DFT results

Formula, Space group, System, Functional, Remark, Result, measured
Na4MgMoN4, I222, -, r2SCAN, -, cell volume per atom 14.7 A^3/atom, -
Cr8O32Pb7Pt, P1, -, r2SCAN, -, cell volume per atom 14.8 A^3/atom, -
O6W2Zn, Pmn2_1, -, r2SCAN+U, -, D_calc 8.41 g/cm^3; energy relative to competing phases 115 meV/atom, -
Co2FeSi3, Cmmm, -, r2SCAN, -, largest local moment 0.92 μ_B; volume magnetization μ0M 0.40 T; Fermi-level spin polarization magnitude 60 %; FM stabilisation energy against the most favourable competing order 54 meV per magnetic atom, -
Li4Mg2Se2Si, P-3m1, "neutral selenium-site vacancy, Se-rich", r2SCAN, -, defect formation enthalpy ΔHf 4.84 eV, -
Ba7CdO28Sr6, P-1, -, DD-r2SCANH with spin-orbit coupling, -, theoretical band gap 6.06 eV, -
Zr3NbC4, R-3m, -, r2SCAN, -, D_calc 6.85 g/cm^3; energy relative to competing phases 7 meV/atom; E_coh 7.67 eV atom⁻¹; electronic density of states at the Fermi level N(EF) 0.25 per eV per atom, -
(112)-oriented InLiS6Zr2 surface, I4_1/amd, -, r2SCAN+rVV10, may be polar, specific surface energy 0.68 J m-2, -
Li2O, Fm-3m, -, HSEsol, -, enthalpy of formation -1.93 eV atom⁻¹, "formation enthalpy -142.6 kcal/mol (anti-fluorite, 298 K)"
CuAlSi2P4, I-4, -, r2SCAN+rVV10, -, cell volume per atom 18.4 A^3/atom, -
Ge24Ta11Tc, Pmmm, -, r2SCAN, -, cell volume per atom 15.9 A^3/atom, -
CrMoO4, P2_1/c, -, r2SCAN+U, -, enthalpy of formation -2.13 eV atom⁻¹, -
Hg5Cd12GeSe6S12, Cm, -, r2SCAN+rVV10, -, bulk modulus K 52 GPa, -
CdHg2S3SeZn, Cm, -, r2SCAN, -, D_calc 6.29 g/cm^3; energy relative to competing phases 38 meV/atom; E_coh 2.39 eV atom⁻¹, -
(211)-oriented Ga3Ir4Ti surface, Im-3m, -, r2SCAN, -, specific surface energy 1.56 J m-2, -
Cu2SeTe2, P-1, -, r2SCAN, -, total magnetic moment per atom 0.00 μ_B/atom, -